DFT results

When W2S3Se in R3m is calculated with DFT-LDA, the calculated direct gap E_g,dir is 1.442 eV.